First-principles data

GGA-PBEsol run on Ga₂Co₃Fe₃C (No. 99), +0.5% biaxial strain in the (001) plane finished: net magnetic moment μ = 0.81 μB/atom